{"compound": "Mo₂NbPt", "space_group": "P4₂/mmc", "method": "MACE-MPA-0 (machine-learned potential)", "ΔE_f [eV atom⁻¹]": -0.22}
{"compound": "AsCs₄Hg₂P", "space_group": "P-6m2", "method": "DFT (LDA)", "remark": "doubtful: it includes the strain energy of another functional's geometry", "ΔE_f [eV atom⁻¹]": -0.20}